Computed values

Crystal; Symmetry; Functional; Result
D019 Zr₃Al; -; r2SCAN meta-GGA; "EFG Vzz (Zr) -0.80 ×10²¹ V/m²; Zr quadrupolar asymmetry parameter ηQ 0.80; magnitude of the Zr quadrupole coupling constant 3.41 MHz; highest Zr NQR frequency 0.932 MHz; EFG Vzz (Al) -0.11 ×10²¹ V/m²; Al quadrupolar asymmetry parameter ηQ 0.00"
C₁₈H₄₈GeSi₄; R3, #146; r2SCAN+rVV10; "EFG Vzz (Ge) 3.61 ×10²¹ V/m²; Ge quadrupolar asymmetry parameter ηQ 0.00; magnitude of the Ge quadrupole coupling constant 17.1 MHz; highest Ge NQR frequency 2.86 MHz"
Li₂MgRhO₄; P2/m, #10; r2SCAN meta-GGA; "EFG Vzz (Mg) -0.51 ×10²¹ V/m²; Mg quadrupolar asymmetry parameter ηQ 0.93; magnitude of the Mg quadrupole coupling constant 2.45 MHz; highest Mg NQR frequency 0.655 MHz; EFG Vzz (Rh) -1.76 ×10²¹ V/m²; Rh quadrupolar asymmetry parameter ηQ 0.55"
Co2NiAl4; R-3m; r2SCAN meta-GGA; "EFG Vzz (Co) -0.27 ×10²¹ V/m²; Co quadrupolar asymmetry parameter ηQ 0.00; magnitude of the Co quadrupole coupling constant 2.77 MHz; highest Co NQR frequency 0.594 MHz; EFG Vzz (Ni) 0.48 ×10²¹ V/m²; Ni quadrupolar asymmetry parameter ηQ 0.00"
Y₄MnOSe₆; P6₃mc, #186; r2SCAN meta-GGA; "EFG Vzz (Mn) 0.65 ×10²¹ V/m²; Mn quadrupolar asymmetry parameter ηQ 0.03; magnitude of the Mn quadrupole coupling constant 5.20 MHz; highest Mn NQR frequency 1.56 MHz; EFG Vzz (O) 0.77 ×10²¹ V/m²; O quadrupolar asymmetry parameter ηQ 0.03"
Ni₃Co₃S₈; R-3m, #166; r2SCAN meta-GGA; "EFG Vzz (Ni) -2.07 ×10²¹ V/m²; Ni quadrupolar asymmetry parameter ηQ 0.05; magnitude of the Ni quadrupole coupling constant 8.13 MHz; highest Ni NQR frequency 4.06 MHz"
ZrCuZn2; Cmcm; r2SCAN meta-GGA; "EFG Vzz (Zr) 1.62 ×10²¹ V/m²; Zr quadrupolar asymmetry parameter ηQ 0.28; magnitude of the Zr quadrupole coupling constant 6.88 MHz; highest Zr NQR frequency 2.03 MHz; EFG Vzz (Cu) 0.89 ×10²¹ V/m²; Cu quadrupolar asymmetry parameter ηQ 0.94"
TlCrBrCl₂; P4/mmm, #123; r2SCAN+U+rVV10; "EFG Vzz (Tl) 5.10 ×10²¹ V/m²; Tl quadrupolar asymmetry parameter ηQ 0.00; EFG Vzz (Br) 20.1 ×10²¹ V/m²; Br quadrupolar asymmetry parameter ηQ 0.00; magnitude of the Br quadrupole coupling constant 150 MHz; highest Br NQR frequency 75.0 MHz"
Zr₂NbBi; P4/mmm, #123; r2SCAN meta-GGA; "EFG Vzz (Zr) -1.60 ×10²¹ V/m²; Zr quadrupolar asymmetry parameter ηQ 0.00; magnitude of the Zr quadrupole coupling constant 6.82 MHz; highest Zr NQR frequency 2.05 MHz; EFG Vzz (Nb) 12.0 ×10²¹ V/m²; Nb quadrupolar asymmetry parameter ηQ 0.00"
La₂O; P4/mmm, #123; r2SCAN meta-GGA; "EFG Vzz (O) -1.14 ×10²¹ V/m²; O quadrupolar asymmetry parameter ηQ 0.00; magnitude of the O quadrupole coupling constant 0.704 MHz; highest O NQR frequency 0.211 MHz"
CaPd₈; I4/mmm, #139; r2SCAN meta-GGA; "EFG Vzz (Ca) 0.04 ×10²¹ V/m²; Ca quadrupolar asymmetry parameter ηQ 0.00; magnitude of the Ca quadrupole coupling constant 0.041 MHz; highest Ca NQR frequency 0.009 MHz"
Y6SbAs2P3; C2/m; r2SCAN meta-GGA; "EFG Vzz (Sb) 1.69 ×10²¹ V/m²; Sb quadrupolar asymmetry parameter ηQ 0.36; magnitude of the Sb quadrupole coupling constant 22.2 MHz; highest Sb NQR frequency 6.51 MHz; EFG Vzz (As) 0.57 ×10²¹ V/m²; As quadrupolar asymmetry parameter ηQ 0.03"